Computed values

| Crystal | System | Theory | Remark | Ionization potential [eV] |
|---|---|---|---|---|
| AlOCl | sheet, on the lattice of VOCl | PBE+U | - | 8.12 |
| NbReS4 | ultrathin sheet | PBEsol | - | 5.77 |
| GeHfSiTe8Zr | ultrathin sheet, uniaxial Δa/a0 = +1%, with a the shortest lattice vector | revPBE | - | 4.73 |
| SSeZr | ultrathin sheet | PBE | - | 5.86 |
| BrGe2P | ultrathin sheet | r2SCAN | - | 5.71 |
| In2SSe | ultrathin sheet | HSE06@PBE | doubtful | 6.68 |
| tin disulfide | ultrathin sheet | PBE+D3(BJ) | - | 6.76 |
| GaInSe2 | ultrathin sheet | r²SCAN+D4 | doubtful | 6.30 |
| BaCSSi | ultrathin sheet, lattice fixed to that of PbSiCS | rev-vdW-DF2 | doubtful | 5.01 |
| MoSe4W | ultrathin sheet | HSE03 | - | 5.53 |
| CdCl4Zn | ultrathin sheet, isotropic in-plane strain of +1.2% | LDA | - | 8.01 |
| CdCl4Mg | ultrathin sheet | HSE06 | - | 8.87 |